Calculated properties

We ran PET-OMat-S+D3(BJ) (machine-learned potential) on gamma-SeO$_2$ (-3% biaxial strain in the (001) plane) and found that its strain energy is 6.712 meV/atom and its ⟨σ$_∥$⟩ (tension positive) is -2.649 GPa.
When AuS$_2$Cl (C222$_1$) (+1% uniaxial strain along [100]) is calculated with rev-vdW-DF2 (remark: doubtful: two programs disagree under rev-vdW-DF2), the harmonic average of the effective mass of holes over crystal directions is 1.512 m_e.
We ran PET-OMAD-S (machine-learned potential) on Tl$_4$Sc$_4$Te$_7$Se (R3m) and found that its C44 is 20.28 GPa, its isotropic Poisson ratio (VRH) is 0.290, its v$_L$ (polycrystal) is 2.968 km s⁻¹, its speed of sound (shear waves, polycrystal) is 1.614 km s⁻¹ and its Debye temperature Θ$_D$ from the average sound velocity is 173.3 K.
We ran DFT-HSE06 on InZn$_2$FeN (P4/mmm) (remark: not the ground state) and found that its theoretical band gap is 0.00 eV.
When Sc$_5$Ge$_3$ (P6$_3$/mcm) (-1.5% biaxial strain in the (0001) plane) is calculated with DFT-r2SCAN (remark: doubtful: the average over energy may be far from the value at the Fermi level itself, and can even change the other way), the density of electronic states g(E) within roughly 0.4 eV on either side of the Fermi level is 0.550 states/eV per atom.
When PtCo2Ge4 (R-3m) is calculated with DFT-r2SCAN, the volume is 14.9 Å³ per atom.
We ran DFT-PBEsol on VZr$_2$N$_3$ (Immm) (+1% uniaxial strain along [100]) and found that its volume is 10.9 Å³ per atom.
When HgZn3S2Se2 (Pmm2) is calculated with PET-MAD-S 1.6 (machine-learned potential), the volume is 22.7 Å³ per atom.
When Ca3Ag3SbP2 (P-6) is calculated with PET-MAD-S 1.6 (machine-learned potential), the isotropic shear modulus μ (Hill approximation) is 36.82 GPa, the Young's modulus (Voigt–Reuss–Hill average) is 92.18 GPa, the C11 is 108.1 GPa, the C12 is 40.38 GPa, the C13 is 37.08 GPa and the C33 is 111.9 GPa.
We ran DFT-PBEsol on BiBaSe$_2$F (P4/nmm) and found that its volume is 26.5 Å³ per atom.
When CuCoRu$_2$W$_4$ (Amm2) is calculated with DFT-r2SCAN, the volume is 14.1 Å³ per atom.
We ran DFT-HSE06 on Cr$_3$Ge (Fm$\bar{3}$m) (remark: doubtful: it includes the strain energy of another functional's geometry) and found that its formation energy is 0.25 eV/atom.
When ZnAl2ZrN4 (Pm) is calculated with DFT-PBEsol, the volume is 11.9 Å³ per atom.
When B2 LiCl is calculated with DFT (LDA), the theoretical band gap is 4.51 eV. Measurements on LiCl (NaCl structure, Fm-3m) find a band gap of 9.4 eV.
We ran SevenNet-0 (machine-learned potential) on Zn$_2$Mg$_2$HgSTe$_4$ (P1) (remark: without LO-TO splitting) and found that its ω$_{max}$(Γ) is 318 cm⁻¹.
When UFe4C4 (I4/m) is calculated with DFT-HSE06 (remark: doubtful), the formation energy is 0.26 eV/atom.